PBE gives WReS2Se2 [P3m1, No. 156] (remark: doubtful: it includes the strain energy of another functional's geometry) a formation energy of -0.43 eV per atom. PBEsol gives MgScPtSi [P63mc] (-1.5% uniaxial strain along [1-100]) a volume of 17.2 Å³ per atom. rev-vdW-DF2 predicts that Pb3P2As4Cl4 [P3m1, No. 156] has a density of states within about 0.4 eV of the Fermi level of 0.202 states/eV per atom. rigid-ion Morse (force field) gives Al2ZrO5 [Cmcm, No. 63] ((001) biaxial strain, ε = +1%) an energy relative to the unstrained cell of 2.367 meV/atom and a mean in-plane stress, positive in tension of 3.343 GPa.